Calculated properties

Crystal & Symmetry & System & Functional & Result \\
\hline
cubic double perovskite Sr2ZnMoO6 & - & -2% [001] uniaxial strain & DFT (PBE) & total energy per atom referenced to zero strain 2.534 meV atom⁻¹; uniaxial stress σ (positive in tension) -3.061 GPa \\
ordered W0.5Mo0.5SeTe & P-6m2 & +2.25% [1-100] uniaxial strain & rVV10 & total energy per atom referenced to zero strain 4.764 meV atom⁻¹; uniaxial stress σ (positive in tension) 2.797 GPa \\
MgZn2O3 & Cmc21 & -2% biaxial strain in the (010) plane & PET-OMAD-S+D3(BJ) (machine-learned potential) & total energy per atom referenced to zero strain 4.849 meV atom⁻¹; direction-averaged in-plane stress σip (positive for tension) -3.274 GPa \\
Sn6SSe2Te3 & C2/m & +2% biaxial strain in the (001) plane, other dimensions held & DFT (PBEsol) & total energy per atom referenced to zero strain 7.863 meV atom⁻¹; direction-averaged in-plane stress σip (positive for tension) 2.179 GPa \\